Simulation summary

* NbPt2Al [P4/mmm]: LDA density of states N(E) averaged over approximately E$_F$ ± 0.2 eV 0.636 states/eV per atom, mean magnitude of the group velocity on the Fermi surface 4.216 10⁵ m/s
* Cu$_2$SnTe$_3$ [Imm2, no. 44]: LDA density of states N(E) averaged over approximately E$_F$ ± 0.2 eV 0.141 states/eV per atom
* TiW$_2$NbC$_2$ [Pm, no. 6]: GGA-PBEsol density of states N(E) averaged over approximately E$_F$ ± 0.2 eV 0.360 states/eV per atom, Hill shear modulus 148.5 GPa, Young's modulus E in the Hill approximation 375.5 GPa, Drude plasma energy ħω_p averaged over directions 4.006 eV, directionally averaged resistivity–mean free path product 15.08 10⁻¹⁶ Ω m², ν$_H$ 0.265
* ordered Pd$_2$Ge$_{0.5}$Si$_{0.5}$ [P4/mmm, no. 123]: LDA density of states N(E) averaged over approximately E$_F$ ± 0.2 eV 0.295 states/eV per atom
* In$_5$N$_2$P$_2$As [R3m, no. 160]: LDA density of states N(E) averaged over approximately E$_F$ ± 0.2 eV 0.078 states/eV per atom
* Sr2CuIrIn4 [Amm2]: r2SCAN+rVV10 density of states N(E) averaged over approximately E$_F$ ± 0.2 eV 0.435 states/eV per atom
* VIr3 [Pm-3m], at 6 GPa: MS2 density of states N(E) averaged over approximately E$_F$ ± 0.2 eV 0.462 states/eV per atom, mean magnitude of the group velocity on the Fermi surface 5.346 10⁵ m/s
* SrPtF [R-3m, no. 166], at the lattice parameters of BaPtF: BLYP density of states N(E) averaged over approximately E$_F$ ± 0.2 eV 0.444 states/eV per atom
* Sn$_3$CuO$_4$ [Amm2, no. 38]: HSE density of states N(E) averaged over approximately E$_F$ ± 0.2 eV 0.172 states/eV per atom
* Ti$_4$AuSiN$_2$ [P-6m2, no. 187]: r2SCAN+SOC density of states N(E) averaged over approximately E$_F$ ± 0.2 eV 0.431 states/eV per atom
* MoCuAl [P4/nmm, no. 129]: HISS density of states N(E) averaged over approximately E$_F$ ± 0.2 eV 0.299 states/eV per atom
* Mg$_2$NiN$_2$ [C2/m, no. 12]: GGA-PBEsol density of states N(E) averaged over approximately E$_F$ ± 0.2 eV 0.225 states/eV per atom
* CoAuBi$_3$ [P2$_1$/m, no. 11]: HSE density of states N(E) averaged over approximately E$_F$ ± 0.2 eV 0.341 states/eV per atom
* CaLa2Ir [R-3m]: r²SCAN density of states N(E) averaged over approximately E$_F$ ± 0.2 eV 0.918 states/eV per atom, mean magnitude of the group velocity on the Fermi surface 3.305 10⁵ m/s
* LiRu$_2$B$_2$ [P4/mbm, no. 127]: r²SCAN density of states N(E) averaged over approximately E$_F$ ± 0.2 eV 0.397 states/eV per atom
* Ir$_2$CuAl$_4$ [R-3m, no. 166]: vdW-DF-C09 density of states N(E) averaged over approximately E$_F$ ± 0.2 eV 0.260 states/eV per atom
* SrAuSn [P4/nmm, no. 129], at the lattice parameters of SrRhSn: LDA (remark: doubtful: the average over energy may be far from the value at the Fermi level itself, and can even change the other way) density of states N(E) averaged over approximately E$_F$ ± 0.2 eV 0.635 states/eV per atom
* Hf2PbN [P63/mmc]: LDA density of states N(E) averaged over approximately E$_F$ ± 0.2 eV 0.394 states/eV per atom
* VTi$_3$C$_2$Si$_2$ [Pmm2, no. 25]: r²SCAN density of states N(E) averaged over approximately E$_F$ ± 0.2 eV 0.527 states/eV per atom
* ZrNiGe [P6$_3$mc, no. 186]: WC density of states N(E) averaged over approximately E$_F$ ± 0.2 eV 0.268 states/eV per atom
* Fe$_2$In$_3$ [P-3m1, no. 164]: LDA (VWN) density of states N(E) averaged over approximately E$_F$ ± 0.2 eV 0.536 states/eV per atom, electron spin polarization in an energy window around E$_F$ -42.90 %, max. atomic spin moment m$_s$ 2.205 Bohr magnetons
* FeNi7 [Fm-3m]: LDA density of states N(E) averaged over approximately E$_F$ ± 0.2 eV 1.245 states/eV per atom, electron spin polarization in an energy window around E$_F$ -73.68 %, max. atomic spin moment m$_s$ 2.634 Bohr magnetons
* CdSnAsSb [R3m, no. 160], at the lattice parameters of ZnSnAsSb: BEEF-vdW density of states N(E) averaged over approximately E$_F$ ± 0.2 eV 0.075 states/eV per atom
* ScPdNiIn [F-43m, no. 216]: r²SCAN density of states N(E) averaged over approximately E$_F$ ± 0.2 eV 0.532 states/eV per atom, mean magnitude of the group velocity on the Fermi surface 5.811 10⁵ m/s, Drude plasma energy ħω_p averaged over directions 5.582 eV, directionally averaged resistivity–mean free path product 9.675 10⁻¹⁶ Ω m²